Simulation summary

AlGaIn2Sb4 (No. 160), superlattice period 1 + 1 by PBE+D3(BJ) -> bulk modulus 46 GPa